1. Ir2 Nb1 O8 Ti1 (space group No. 65): PBE V/N 11.2 Å3/atom